Formula  Space group  Method  Enthalpy of formation [eV/atom]
CeAgCuGe$_{2}$  I$\bar{4}$m2, no. 119  MACE-MPA-0 (machine-learned potential)  -0.41